Calculated properties

When Ba2Ir2SO3 (Pm) is calculated with vdW-DF-cx (remark: doubtful: the cell and its end members may not have kept one structure), the energy of mixing from BaIrO2 and BaIrS2 in the Cmcm structure is 75.70 meV/atom.